Calculated properties

- amorphous InGaZnO4 of low density (5.24 g/cm³), In atom (neighbours O at 2.10, 2.12, 2.20 and 2.33 Å; nearest metal Zn at 3.15 Å; 2.35 Å from the defect) with the most spin in its sphere at an O vacancy holding one H (charge 0; as H on metal; the missing O was bonded to 1 In, 1 Ga and 1 Zn; nearest metals Ga at 1.9 Å, Zn at 2.3 Å, In at 2.3 Å, Zn at 2.7 Å and In at 3.2 Å): LAK on r2SCAN geometries (remark: a learned potential made the glass; it may ionize in a larger cell; this form is never the stable one in HSE06) s-projected atomic spin population (PAW sphere) 0.224 electrons, spin-up minus spin-down p occupancy of the atom's PAW sphere 0.088 electrons, d-projected spin population within the atomic PAW sphere -0.006 electrons